First-principles data

formula; space group; system; method; remark; result
Si2SnZr6; P-6; -; DFT-r2SCAN; -; E_f -0.72 eV atom⁻¹
Cu6O8Pb; Fm-3m; -; r²SCAN+U; -; "shear modulus 42 GPa; Young's modulus E 116 GPa"
K2Se3Sn2; Pmmn; -; DFT-HSE06; -; calculated bandgap 1.82 eV
H7HfY2 (01-11) surface; P-3m1; -; DFT-r2SCAN; -; vacuum work function 2.91 eV
Al2BiSb; Pna21; -; r²SCAN+rVV10; -; calculated bandgap 0.98 eV
CMn3Si; Cmcm; double counting: fixed, bands: r2scan, kelvin: 600; r²SCAN+DMFT at 600 K with a fixed double counting, paramagnetic; -; "energy gap from paramagnetic DMFT 0.0 eV; largest screened local moment along one axis from paramagnetic DMFT 1.81 Bohr magnetons; largest DMFT instantaneous local moment m_inst along the spin quantisation axis 2.52 Bohr magnetons"
H16TbY7; Fm-3m; -; DFT-r2SCAN; -; "crystal density 4.70 g/cc; formation energy ΔE_cp relative to the most competing phases 0 meV per atom; electronic density of states at the Fermi level N(E_F) 0.21 per eV per atom"
Sc2Se6SiSn; C2/c; -; r²SCAN+rVV10; -; E_f -1.21 eV atom⁻¹
CuNOF4; Cc; -; r²SCAN+U; -; total magnetic moment per atom 0.00 μB per atom
Se5V; Cmcm; -; r²SCAN+rVV10; -; "crystal density 5.17 g/cc; formation energy ΔE_cp relative to the most competing phases 15 meV per atom; cohesive energy 3.49 eV atom⁻¹; electronic density of states at the Fermi level N(E_F) 0.02 per eV per atom"
Fe16ScTi3Zr4; R3m; -; DFT-r2SCAN; -; calculated bandgap 0.00 eV
MnN4NiTi2; P3m1; -; DFT-r2SCAN; -; "maximum local magnetic moment 3.43 Bohr magnetons; volume magnetization μ_0M 0.28 T; magnitude of the spin polarization at the Fermi level 74 %; magnetic energy difference ΔE = E_other − E_FM (lowest-energy other order) -209 meV per magnetic atom"
In3N5Ti2; I4/mmm; -; DFT-r2SCAN; -; total magnetic moment per atom 0.00 μB per atom
O6Se2V; P4cc; -; r²SCAN+U+rVV10; the magnetic order is undecided; "maximum local magnetic moment 0.72 Bohr magnetons; volume magnetization μ_0M 0.05 T; magnetic energy difference ΔE = E_other − E_FM (lowest-energy other order) -2 meV per magnetic atom"
Al3Au2Si5; C2/c; -; DFT-r2SCAN; -; cell volume per atom 19.3 Å^3/atom
AlO2Sn; P212121; -; r²SCAN+rVV10; -; "crystal density 4.89 g/cc; formation energy ΔE_cp relative to the most competing phases 339 meV per atom; cohesive energy 5.36 eV atom⁻¹; electronic density of states at the Fermi level N(E_F) 0.06 per eV per atom"
GePbS8Sn6; Cm; -; r²SCAN+rVV10; -; bulk modulus 31 GPa
ZnInGeN3; Pna21; -; DFT-r2SCAN; -; E_f -0.22 eV atom⁻¹
FeN3Sr3; P21/c; -; DFT-r2SCAN; the magnetic order is undecided; "maximum local magnetic moment 1.76 Bohr magnetons; volume magnetization μ_0M 0.18 T; magnetic energy difference ΔE = E_other − E_FM (lowest-energy other order) 0.5 meV per magnetic atom"
FeCrO3; R-3; -; r²SCAN+U; -; cell volume per atom 9.9 Å^3/atom
HfSbSe6Ti; P312; -; r²SCAN+rVV10; -; E_f -0.88 eV atom⁻¹
BaBeC2O6; C2; -; DFT-HSE06; -; "calculated minimum direct band gap 7.25 eV; crystal density 3.47 g/cc; formation energy ΔE_cp relative to the most competing phases 29 meV per atom"
Hg8Pd5Te2; P-4m2; -; r²SCAN+rVV10; -; "crystal density 11.96 g/cc; formation energy ΔE_cp relative to the most competing phases 33 meV per atom; cohesive energy 2.40 eV atom⁻¹; electronic density of states at the Fermi level N(E_F) 0.30 per eV per atom"
Pb7SnTe8; Fm-3m; -; r²SCAN+rVV10; -; "shear modulus 28 GPa; Young's modulus E 70 GPa"